Calculated properties

lithium lanthanum fluoride (LiLaF4) [I41/a], temperature: 300, mass of: Li, mass: 85.5 by Boltzmann equation in the hybrid HSE06, with Li's mass set to 85.5 → κC/(κP + κC) at T = 300 K (phonon BTE, HSE06, mass substitution on one element) 12.00 %, four-phonon scattering fraction for heat-carrying phonons at 300 K (BTE, HSE06, one element's mass changed) 9.0 %, 50% heat accumulation mean free path Λ50 at 300 K from the Boltzmann transport equation (HSE06, mass substitution on one element) 26.8 nm, κL along a at 300 K (HSE06 BTE, one element's mass changed) 2.68 W/m-K, lattice thermal conductivity along the b axis at 300 K from the Boltzmann transport equation in HSE06 with the atomic mass of one element changed 2.68 W/m-K, κ_lat,c (300 K, BTE, HSE06, mass substitution on one element) 3.22 W/m-K
InMg2AsN4 [Pmn21], temperature: 300, mass of: As, mass: 209.0 by Boltzmann equation in the hybrid HSE06, with As's mass set to 209 → κC/(κP + κC) at T = 300 K (phonon BTE, HSE06, mass substitution on one element) 0.23 %, four-phonon scattering fraction for heat-carrying phonons at 300 K (BTE, HSE06, one element's mass changed) 2.7 %, 50% heat accumulation mean free path Λ50 at 300 K from the Boltzmann transport equation (HSE06, mass substitution on one element) 316.3 nm, κL along a at 300 K (HSE06 BTE, one element's mass changed) 58.30 W/m-K, lattice thermal conductivity along the b axis at 300 K from the Boltzmann transport equation in HSE06 with the atomic mass of one element changed 34.27 W/m-K, κ_lat,c (300 K, BTE, HSE06, mass substitution on one element) 50.30 W/m-K
orthorhombic Bi2SiO5 [Cmc21], temperature: 300, mass of: Si, mass: 72.6 by Boltzmann equation in the hybrid HSE06, with Si's mass set to 72.6 → κC/(κP + κC) at T = 300 K (phonon BTE, HSE06, mass substitution on one element) 25.49 %, four-phonon scattering fraction for heat-carrying phonons at 300 K (BTE, HSE06, one element's mass changed) 21.9 %, 50% heat accumulation mean free path Λ50 at 300 K from the Boltzmann transport equation (HSE06, mass substitution on one element) 3.8 nm, κL along a at 300 K (HSE06 BTE, one element's mass changed) 1.09 W/m-K, lattice thermal conductivity along the b axis at 300 K from the Boltzmann transport equation in HSE06 with the atomic mass of one element changed 1.47 W/m-K, κ_lat,c (300 K, BTE, HSE06, mass substitution on one element) 2.64 W/m-K
calcium tin oxide (CaSnO3) [R-3], temperature: 300, mass of: Sn, mass: 72.6 by Boltzmann equation in the hybrid HSE06, with Sn's mass set to 72.6 → κC/(κP + κC) at T = 300 K (phonon BTE, HSE06, mass substitution on one element) 2.63 %, four-phonon scattering fraction for heat-carrying phonons at 300 K (BTE, HSE06, one element's mass changed) 3.5 %, 50% heat accumulation mean free path Λ50 at 300 K from the Boltzmann transport equation (HSE06, mass substitution on one element) 62.1 nm, κL along a at 300 K (HSE06 BTE, one element's mass changed) 13.65 W/m-K, lattice thermal conductivity along the b axis at 300 K from the Boltzmann transport equation in HSE06 with the atomic mass of one element changed 13.65 W/m-K, κ_lat,c (300 K, BTE, HSE06, mass substitution on one element) 9.59 W/m-K
indium aluminum nitride (In2AlN3) [Cmc21], temperature: 300, mass of: In, mass: 65.4 by Boltzmann equation in the hybrid HSE06, with In's mass set to 65.4 → κC/(κP + κC) at T = 300 K (phonon BTE, HSE06, mass substitution on one element) 0.17 %, four-phonon scattering fraction for heat-carrying phonons at 300 K (BTE, HSE06, one element's mass changed) 3.3 %, 50% heat accumulation mean free path Λ50 at 300 K from the Boltzmann transport equation (HSE06, mass substitution on one element) 432.5 nm, κL along a at 300 K (HSE06 BTE, one element's mass changed) 58.46 W/m-K, lattice thermal conductivity along the b axis at 300 K from the Boltzmann transport equation in HSE06 with the atomic mass of one element changed 66.33 W/m-K, κ_lat,c (300 K, BTE, HSE06, mass substitution on one element) 66.50 W/m-K
Cd4OS3 [P-43m], temperature: 300, grain: 20, mass of: Cd, mass: 65.4 by Boltzmann equation in the hybrid HSE06, with Cd's mass set to 65.4 → κC/(κP + κC) at T = 300 K (phonon BTE, HSE06, mass substitution on one element) 1.75 %, four-phonon scattering fraction for heat-carrying phonons at 300 K (BTE, HSE06, one element's mass changed) 25.0 %, 50% heat accumulation mean free path Λ50 at 300 K from the Boltzmann transport equation (HSE06, mass substitution on one element) 108.6 nm, κL along a at 300 K (HSE06 BTE, one element's mass changed) 9.49 W/m-K, lattice thermal conductivity along the b axis at 300 K from the Boltzmann transport equation in HSE06 with the atomic mass of one element changed 9.49 W/m-K, κ_lat,c (300 K, BTE, HSE06, mass substitution on one element) 9.49 W/m-K
Sr2Sn3O8 [C2/m], temperature: 300, mass of: Sn, mass: 47.9 by Boltzmann equation in the hybrid HSE06, with Sn's mass set to 47.9 → κC/(κP + κC) at T = 300 K (phonon BTE, HSE06, mass substitution on one element) 3.38 %, four-phonon scattering fraction for heat-carrying phonons at 300 K (BTE, HSE06, one element's mass changed) 3.4 %, 50% heat accumulation mean free path Λ50 at 300 K from the Boltzmann transport equation (HSE06, mass substitution on one element) 62.0 nm, κL along a at 300 K (HSE06 BTE, one element's mass changed) 7.50 W/m-K, lattice thermal conductivity along the b axis at 300 K from the Boltzmann transport equation in HSE06 with the atomic mass of one element changed 8.91 W/m-K, κ_lat,c (300 K, BTE, HSE06, mass substitution on one element) 10.53 W/m-K
ilmenite-type MgGeO3 [R-3], temperature: 300, grain: 20, mass of: Mg, mass: 65.4 by Boltzmann equation in the hybrid HSE06, with Mg's mass set to 65.4 → κC/(κP + κC) at T = 300 K (phonon BTE, HSE06, mass substitution on one element) 2.44 %, four-phonon scattering fraction for heat-carrying phonons at 300 K (BTE, HSE06, one element's mass changed) 4.3 %, 50% heat accumulation mean free path Λ50 at 300 K from the Boltzmann transport equation (HSE06, mass substitution on one element) 63.9 nm, κL along a at 300 K (HSE06 BTE, one element's mass changed) 14.88 W/m-K, lattice thermal conductivity along the b axis at 300 K from the Boltzmann transport equation in HSE06 with the atomic mass of one element changed 14.88 W/m-K, κ_lat,c (300 K, BTE, HSE06, mass substitution on one element) 12.65 W/m-K